According to r²SCAN + Boltzmann transport with electron-phonon scattering, delta-Ni2Al3 (remark: this method missed its lab check) has a phonon-limited resistivity at 295 K (along a) of 4.39 μΩ cm, a phonon-limited resistivity at 295 K (along c) of 6.39 μΩ cm, a phonon-limited resistivity at 295 K (from the conductivity's mean over directions) of 4.90 μΩ cm and an electron mean free path at 295 K, as ρλ over the phonon-limited resistivity of 29.5 nm. According to RPBE + Boltzmann transport with electron-phonon scattering, anti-CdI2-type Ti2O (space group P-3m1, no. 164) (remark: the same calculation in r2SCAN missed its lab check) has a phonon-limited resistivity at 295 K (along a) of 33.1 μΩ cm, a phonon-limited resistivity at 295 K (along c) of 14.1 μΩ cm, a phonon-limited resistivity at 295 K (from the conductivity's mean over directions) of 22.8 μΩ cm and an electron mean free path at 295 K, as ρλ over the phonon-limited resistivity of 7.07 nm. According to r²SCAN + Boltzmann transport with electron-phonon scattering, Li2CdPb (space group Fm-3m) (remark: this method missed its lab check) has a phonon-limited resistivity at 295 K of 18.9 μΩ cm and an electron mean free path at 295 K, as ρλ over the phonon-limited resistivity of 6.09 nm. At the r²SCAN + spin-orbit coupling + Boltzmann transport level, Y2Rh3Ge (space group R-3m, no. 166) (remark: the same calculation in r2SCAN missed its lab check) shows a phonon-limited resistivity at 295 K (along a) of 41.4 μΩ cm, a phonon-limited resistivity at 295 K (along c) of 16.6 μΩ cm and a phonon-limited resistivity at 295 K (averaged over directions) of 27.6 μΩ cm. At the RPBE + Boltzmann transport level, IrO2 (space group P42/mnm) (remark: the same calculation in r2SCAN missed its lab check) shows a phonon-limited resistivity at 295 K (along a) of 8.19 μΩ cm, a phonon-limited resistivity at 295 K (along c) of 13.4 μΩ cm and a phonon-limited resistivity at 295 K (averaged over directions) of 9.41 μΩ cm. According to RPBE + Boltzmann transport with electron-phonon scattering, ε-HfH2 (remark: the same calculation in r2SCAN missed its lab check) has a phonon-limited resistivity at 295 K (along a) of 13.9 μΩ cm, a phonon-limited resistivity at 295 K (along c) of 13.9 μΩ cm, a phonon-limited resistivity at 295 K (from the conductivity's mean over directions) of 13.9 μΩ cm and an electron mean free path at 295 K, as ρλ over the phonon-limited resistivity of 13.7 nm. At the PBEsol + Boltzmann transport with electron-phonon scattering level, Pt2Mo-type VNi2 (space group Immm, no. 71) (cell setting with a < b < c) (remark: the same calculation in r2SCAN missed its lab check) shows a phonon-limited resistivity at 295 K (along a) of 9.02 μΩ cm, a phonon-limited resistivity at 295 K (along b) of 12.2 μΩ cm, a phonon-limited resistivity at 295 K (along c) of 38.1 μΩ cm, a phonon-limited resistivity at 295 K (from the conductivity's mean over directions) of 13.7 μΩ cm and an electron mean free path at 295 K, as ρλ over the phonon-limited resistivity of 4.88 nm. According to PBEsol + Boltzmann transport, fluorite-type AuIn2 (remark: the same calculation in r2SCAN missed its lab check) has a phonon-limited resistivity at 295 K of 7.58 μΩ cm, a phonon-limited resistivity at 373 K of 9.63 μΩ cm and a phonon-limited resistivity at 673 K of 17.3 μΩ cm. At the RPBE + Boltzmann transport level, half-Heusler MgNiSb (remark: the same calculation in r2SCAN missed its lab check) shows a phonon-limited resistivity at 295 K of 9.83 μΩ cm, a phonon-limited resistivity at 373 K of 12.7 μΩ cm and a phonon-limited resistivity at 673 K of 23.2 μΩ cm. At the RPBE + Boltzmann transport level, YPd2Si2 (space group I4/mmm, no. 139) (remark: the same calculation in r2SCAN missed its lab check) shows a phonon-limited resistivity at 295 K (along a) of 22.7 μΩ cm, a phonon-limited resistivity at 295 K (along c) of 9.33 μΩ cm and a phonon-limited resistivity at 295 K (averaged over directions) of 15.4 μΩ cm. According to RPBE + Boltzmann transport with electron-phonon scattering, Sr (space group Im-3m, no. 229) has a phonon-limited resistivity at 295 K of 25.4 μΩ cm and an electron mean free path at 295 K, as ρλ over the phonon-limited resistivity of 11.8 nm. According to r²SCAN + Boltzmann transport with electron-phonon scattering, Li2AuIn (space group F-43m, no. 216) (remark: this method missed its lab check) has a phonon-limited resistivity at 295 K of 8.94 μΩ cm and an electron mean free path at 295 K, as ρλ over the phonon-limited resistivity of 11.0 nm.